Within rev-vdW-DF2, HCHO(ads) → CH2(ads) + O(ads) on the Co(0001) surface (remark: not checked against measurements) is found to have a reaction energy (each species adsorbed separately) of -0.72 eV. Within rev-vdW-DF2//r²SCAN+rVV10, the reaction Hf(NMe2)4 → C8H23HfN4* + H* (by C-H scission; Hf(NMe2)4 = tetrakis(dimethylamido)hafnium) at a full inhibitor layer of acetylacetone (enol) (bound by Hacac → C5H7O2* + ½ H2; 2.7 per nm²) on bare W(110) (1.48 nm² cell) (remark: not checked against measurements; a product has no bond to the surface, and might desorb) is found to have a reaction energy (from the separated reactants to the adsorbed products) of 0.27 eV. decomposition of adsorbed CHCHCCHCH to adsorbed CHCHCCH and adsorbed CH on the Mo(110) surface was studied in RPBE//rev-vdW-DF2 (remark: not checked against measurements), where its reaction energy (each species adsorbed separately) equals -0.72 eV. Within optB88-vdW//rev-vdW-DF2, the reaction C2H4* → 2 CH2* on Si-terminated C49-TiSi2(021) (axes a < c < b) (remark: not checked against measurements) is found to have a reaction energy (each species adsorbed separately) of -0.05 eV. the reaction Ru(PhEt)* + O* → Ru(cyclo[C(CHCH3)CHCHCHCHCH])* + OH* on Ru(0001) (PhEt: ethylbenzene) was studied in optB88-vdW//rev-vdW-DF2 (remark: this method puts whole depositions too far uphill), where its reaction energy (each species adsorbed separately) equals 0.43 eV. Within rev-vdW-DF2, the reaction H2* + I* → HI* + H* on Al-terminated θ-CuAl2(001) (remark: not checked against measurements) is found to have a reaction energy (each species adsorbed separately) of 1.34 eV. the dissociation of adsorbed AlH(N(CH3)2) into adsorbed AlH and adsorbed N(CH3)2 on Al-terminated Al3Ta(110) was studied in rev-vdW-DF2 (remark: this method puts whole depositions too far uphill), where its reaction energy (each species adsorbed separately) equals 0.52 eV. Within optB88-vdW//rev-vdW-DF2, the formation of Ir(acac)* and acac* from Ir(acac)2* on Ir(211) (acac: acetylacetonate) (remark: this method puts whole depositions too far uphill) is found to have a reaction energy (each species adsorbed separately) of -0.40 eV. The ligand transfer F* + SnCl4 → Cl* + SnFCl3, which hands Cl to a top Al atom (originally bonded to 5 F) on alpha-AlF3 (01-12), 5-fold coordinated site (1.92 nm² surface cell) was studied in ωB97M-V//r²SCAN+rVV10 (remark: not checked against measurements; the ligand ends on another atom), where its reaction energy (from the separated reactants to the separated products) equals 0.67 eV. Within rev-vdW-DF2//r²SCAN+rVV10, the reaction CF3C2H4SH → C3H4F3S* + H* (by C-H scission) on pristine Cu(111) (0.88 nm² supercell) (remark: not checked against measurements) is found to have a reaction energy (from the separated reactants to the adsorbed products, with the surface annealed) of 0.00 eV. The reaction F* + HfCp(NMe2)3 → NMe2* + Hf(C5H5)F(NMe2)2 (HfCp(NMe2)3 = (cyclopentadienyl)tris(dimethylamido)hafnium) on amorphous SiO2 with 4.1 F per nm² (1.45 nm² cell) was studied in r²SCAN+rVV10 (remark: not checked against measurements; one patch of a glass that a learned potential made; the slab has a lower form), where its reaction energy (from the separated reactants to the adsorbed products) equals -1.26 eV, its reaction energy (from the separated reactants to the separated products) equals -0.62 eV and its desorption energy of the gaseous product equals 0.64 eV. The reaction O-H* + (O)2Hf(NEtMe)2* → (O)3Hf(NEtMe)* + HNEtMe (later ligand exchange; following O-H* + Hf(NEtMe)4 → O-Hf(NEtMe)3* + HNEtMe and then O-H* + O-Hf(NEtMe)3* → (O)2Hf(NEtMe)2* + HNEtMe; the grafted Hf is bonded to three O of the surface) on hydroxylated m-HfO2(001), OH_br density = 7.6 nm⁻² (br = bridging) (1.06 nm² surface cell) was studied in r²SCAN+rVV10 (remark: not checked against measurements; may be largely strain), where its reaction energy (to the separated products) equals 0.93 eV, its reaction energy (to the adsorbed products, before desorption) equals -0.38 eV and its desorption energy of the gaseous product equals 1.30 eV. the surface reaction Al(CH3)(ads) + H(ads) → Al(ads) + CH4(ads) on Al/Sc-terminated Al3Sc(111) was studied in optB88-vdW//rev-vdW-DF2 (remark: this method puts whole depositions too far uphill), where its reaction energy (each species adsorbed separately) equals 0.24 eV. the reaction Ta(N(CH3)2)2* → Ta(N(CH3)2)* + N(CH3)2* on Si-terminated TaSi2(10-12) was studied in rev-vdW-DF2 (remark: this method puts whole depositions too far uphill), where its reaction energy (each species adsorbed separately) equals -0.07 eV. Within ωB97M-V//r²SCAN+rVV10, the reaction [C5H7O2]* + Mo(NtBu)2(NMe2)2 → NMe2* + [C5H7O2]Mo(NtBu)2(NMe2)* (Mo(NtBu)2(NMe2)2 = bis(tert-butylimido)bis(dimethylamido)molybdenum) at a full inhibitor layer of acetylacetone (enol) (bound by Hacac + OH* → C5H7O2* + H2O; 3.6 per nm²), less one molecule per cell, on amorphous Al2O3 with 7.2×10¹⁴ OH/cm² (1.11 nm² supercell) (remark: not checked against measurements; one patch of a glass that a learned potential made; the slab has a lower form) is found to have a reaction energy (from the separated reactants to the adsorbed products) of 0.49 eV. The reaction N-H* + butanal → N-(butanal·H)* on AlN(0001) with 3/4 ML NH2 and 1/4 ML NH3 on the top-layer Al atoms (1.00 nm² supercell) was studied in r²SCAN+rVV10 (remark: not checked against measurements; the polar slab has an unscreened field), where its reaction energy (from the separated reactants to the adsorbed products) equals -0.04 eV.